Compound & Symmetry & Case & Functional & Remark & Result \\
\hline
Ca6Cl6O2S & P-31m, #162 & - & MACE-MPA-0+D3(BJ) (machine-learned potential) & - & formation energy per atom -2.65 eV per atom \\
CsKPtTe2 & Imm2, #44 & - & hybrid DFT (HSE06) & - & ΘD (elastic) 116.5 K \\
HgS3Zn2 & Pmm2, #25 & - & SevenNet-0+D3(BJ) (machine-learned potential) & - & arithmetic mean of the Voigt and Reuss shear moduli 21.90 GPa; Young's modulus (Voigt–Reuss–Hill average) 59.34 GPa; VRH Poisson's ratio 0.354 \\
FeGaV2 & Ama2, #40 & Vac_V^0 center (site 2 of 2), 32-site supercell & hybrid DFT (HSE06) & - & average DOS within approximately ±0.4 eV of the Fermi level 0.517 states/eV per atom \\
FO3PSn & P2_1/c, #14 & atomically thin sheet, 2-layer slab & DFT (r2SCAN) & - & electron affinity 2.69 eV \\
Ag2Cu7 & Immm & (001) surface, 12.5 Å film & GAM & - & work function φ 4.03 eV \\
GaO3Sc & C2/c, #15 & - & HISS & - & calculated lowest direct bandgap 6.428 eV; hole effective mass mh* harmonically averaged over directions 2.115 m_e \\
Pb4S5Sn & C2/m, #12 & Cu_i^0 center, vs. pure elements, 30 atoms/cell & LAK & doubtful: it includes the strain energy of another functional's geometry & E_form 2.19 eV \\
BaPtGa3 & I4mm & neutral Pt vacancy, 25-atom cell, from the pure elements & DFT (r2SCAN) & - & E_form 2.32 eV \\
AtBi & C2/m, #12 & Pb_Bi center (5-fold site), site fraction 1/12 & r2SCAN+rVV10 & doubtful: it includes the strain energy of another functional's geometry & substitutional energy -0.11 eV \\
Ca4Cu2OS5 & C2/m, #12 & - & PBEsol+DMFT & - & maximum long-time d-shell magnetic moment in the paramagnetic phase 0.000 μB; largest instantaneous d-shell magnetic moment 0.404 μB \\
Ag4Cu & I4/m, #87 & - & HSE12 & - & calculated band gap 0.00 eV \\
Fe3As & Pm-3m & (111) surface, 8.3 Å film & r2SCAN+rVV10 & - & total magnetic moment per atom 2.15 μB/atom \\
TaMoN & P4/nmm & (110) surface, 10.8 Å film & r2SCAN+SOC & - & work function φ 3.78 eV \\
Pt2Rh5 & I4/mmm, #139 & (100) surface, 4.0 Å slab & DFT-PBEsol & - & work function φ 4.80 eV \\
Heusler NbCo2Al & Fm-3m & neutral Nb vacancy, 32-atom cell & DFT-PBEsol & - & average DOS within approximately ±0.4 eV of the Fermi level 0.611 states/eV per atom; total spin moment per cell 10.96 μB; highest spin moment of any atom 0.824 μB \\
TaSe2H & R3m & - & mBEEF & doubtful: it includes the strain energy of another functional's geometry & formation energy per atom -0.67 eV per atom \\
Al8NiY2 & P4/mmm, #123 & V_Y^0 center, vs. pure elements, 33 atoms/cell & MACE-MPA-0 (machine-learned potential) & - & E_form 2.87 eV \\
CoNi2Pd & I-4m2, #119 & - & PET-OMat-S (machine-learned potential) & - & formation energy per atom 0.04 eV per atom \\
Ca2O10PbTi3 & P-1, #2 & - & DFT-PBEsol & - & volume per atom 13.0 Å³/atom \\
La2STe2 & Cmc2_1, #36 & (110) surface, 8.7 Å slab & DFT-PBEsol & - & surface energy γ 0.71 J/m² \\
LaNRu2Si2 & I4/mmm, #139 & (100) surface, 4.1 Å slab & DFT-PBEsol & doubtful & average DOS within approximately ±0.2 eV of the Fermi level 0.490 states/eV per atom \\
FeRh5Pt4 & P4/mmm & - & PBEsol+DMFT & not the ground state & maximum long-time d-shell magnetic moment in the paramagnetic phase 2.169 μB; largest instantaneous d-shell magnetic moment 2.610 μB \\
Pd2Pt9Ti & P4/mmm, #123 & V_Pt^0 center (site 1 of 4), vs. pure elements, 24 atoms/cell & BEEF-vdW & doubtful: it includes the strain energy of another functional's geometry & E_form 1.17 eV \\